Calculated properties

DFT-r2SCAN predicts that Ag₃La [P6₃/mmc] has a mean atoms-in-molecules (AIM) charge on La of 1.58 e and a mean atoms-in-molecules (AIM) charge on Ag of -0.53 e.
DFT-r2SCAN predicts that C₁₆H₁₃NO₃S [P1̄] has an electronic band gap at the r2SCAN level without SOC of 3.26 eV.
DFT-r2SCAN gives Nb3Mo4Cr [P4/mmm] an unscreened free-electron (Drude) plasma energy of 6.99 eV, an unscreened plasma energy (minimum over polarisation directions) of 6.13 eV, an energy of the lowest plasmon mode of 11.19 eV, a Q_LSP (−ε′/ε″) at 633 nm of 0.22, a fraction of incident sunlight absorbed by an opaque specimen of 32 % and a daylight transmittance of a 10 nm film of 15 %.
DFT-HSE06 predicts that PaLiK₂O₄ [P2/m] has a calculated band gap E_g of 5.0 eV.
DFT-r2SCAN predicts that AuAg₂Ge [C2/c] has a shortest Au–Ge bond length of 2.57 Å and a shortest Ag–Ge bond length of 2.80 Å.
DFT-r2SCAN gives ReNa₂N₃ [Cmc2₁] a Bader volume averaged over Na sites of 9.4 Å³, a Bader volume averaged over Re sites of 13.7 Å³ and a Bader volume averaged over N sites of 21.1 Å³.
DFT-r2SCAN gives ZnZr₂Sb [P2₁/m] a reflectance at 450 nm of 44 %, a reflectance at 550 nm of 45 %, a reflectance at 633 nm of 45 % and a reflectance at 650 nm of 45 %.
DFT-r2SCAN predicts that TlZnP3O9 [Pbcm] has a density-of-states mass of conduction electrons of 1.2 m₀, an electron effective density of states (Nc) at 300 K of 3.4e+19 cm⁻³, a gap to the next-higher conduction band of 0.00 eV, a hole mass of 6.5 m₀, a hole density-of-states effective mass of 8.0 m₀ and a VB effective density of states at 300 K of 5.6e+20 cm⁻³.
DFT-r2SCAN predicts that the 193Ir Mössbauer parameters of AgIr₂Ba₆ [P3̄1m] has an Ir Mössbauer isomer shift with respect to iridium metal of 3.16 mm/s.
DFT-r2SCAN gives Sn₃GaAg [C2/m] an imaginary part of the interband dielectric function at 3 eV of 13 and an imaginary part of the interband dielectric function at 5 eV of 3.6.
DFT-r2SCAN predicts that Ga5Sn4 [I4/mmm] has a density of states at the Fermi energy of 0.40 per eV per atom.
r²SCAN+rVV10 gives ordered K₀.₅Na₀.₅YCl₄ [P2/m] a Bader volume averaged over K sites of 20.0 Å³, a Bader volume averaged over Na sites of 9.5 Å³, a Bader volume averaged over Y sites of 14.2 Å³ and a Bader volume averaged over Cl sites of 35.2 Å³.